DFT results

CuRu8 (space group I4/mmm) / PET-OMat-S (machine-learned potential) (remark: without LO-TO splitting) / top optical phonon: 233 cm⁻¹
Sc3InN4 (space group Pm-3m), +2% biaxial strain in the (001) plane, other dimensions held / PBEsol / lowest optical phonon at the zone centre (negative if imaginary): 147.9 cm⁻¹
Ni4Au5 (space group C2/m) / PET-OMat-S (machine-learned potential) / energy of formation: 0.09 eV per atom
CsSbTe2 (space group R3m), +1.2% shear strain between [0001] and [11-20] / PBEsol / energy relative to the unstrained cell: 0.300 meV/atom / shear stress: 0.210 GPa
Ca2LuCo7P3 (space group I-4m2) / BLYP / net moment: 0.11 μB per atom
Al2ZnO4 spinel (space group Fd-3m), +1% uniaxial strain along [110], other dimensions held / vdW-DF2 / calculated band gap: 4.29 eV
Hg4CdSe3Te2 (space group Cm) / Stillinger-Weber (force field) / bulk modulus: 47 GPa
CrCaH6 (space group R-3) / PBEsol (remark: without LO-TO splitting) / top optical phonon: 1494 cm⁻¹
Fe3Co2Pt (space group P-3m1) / r2SCAN / volume: 12.4 Å³ per atom
V3Cr5 (space group P4/mmm) / rSCAN (remark: doubtful: it includes the strain energy of another functional's geometry) / energy of formation: 0.07 eV per atom
In2AsP (space group P4/mmm) / HSE06 / density of states within about 0.4 eV of the Fermi level: 0.418 states/eV per atom
Zr5CdPb3 (space group P63/mcm), +0.5% biaxial strain in the (0001) plane / mTASK / density of states within about 0.4 eV of the Fermi level: 0.656 states/eV per atom
Mo2Se3Te (space group Cm) / r2SCAN+D3(BJ) / volume: 22.7 Å³ per atom
MgZnPb2P4O16 (space group C2/m) / r2SCAN / density: 5.123 g/cm³ / mean distance to the nearest neighbour: 1.613 Å / lattice constant a: 15.47 Å / lattice constant b: 5.342 Å / lattice constant c: 7.997 Å / β of the conventional cell: 119.8 °
Cr2Au3Cu (space group P4/mmm), on the lattice of Cr2Co3Cu / PBEsol / calculated band gap: 0.00 eV
HfMnAu6 (space group C2/m), +3.6% uniaxial strain along [010] / PBEsol / density of states within about 0.2 eV of the Fermi level: 0.424 states/eV per atom / spin polarisation near the Fermi level: -11.53 % / largest spin moment on one atom: 4.095 μB / energy relative to the unstrained cell: 4.990 meV/atom / uniaxial stress, positive in tension: 2.660 GPa
Sr2PdH4 (space group I4/mmm) / PBEsol / elastic constant C13: 24.29 GPa / elastic constant C33: 77.84 GPa / elastic constant C44: 16.92 GPa / Poisson's ratio (Hill average): 0.270 / longitudinal speed of sound in a polycrystal: 3.936 km/s / transverse speed of sound in a polycrystal: 2.210 km/s
Al5Ni3PtCo (space group I4mm), +1.5% biaxial strain in the (001) plane / r2SCAN / volume: 12.2 Å³ per atom
C6H23N3NiO7S (space group P-1) / rVV10+U / net moment: 0.05 μB per atom
Pd9Fe2Mg (space group P4/mmm) / PBEsol / density of states within about 0.4 eV of the Fermi level: 0.872 states/eV per atom / spin polarisation near the Fermi level: -23.06 % / largest spin moment on one atom: 3.267 μB
Ni3CoGeSi3 (space group R3), +3% biaxial strain in the (0001) plane / rMS-RPBEl / calculated band gap: 0.00 eV
IrRbSbO6 (space group P312), +3.6% shear strain between [11-20] and [0001] / vdW-DF-C09 / net moment: 0.16 μB per atom
Fe2Al3 (space group I4/mmm) / PBEsol (remark: doubtful) / density of states within about 0.2 eV of the Fermi level: 0.907 states/eV per atom
KBaP (space group F-43m) / r2SCAN / energy of formation: -0.88 eV per atom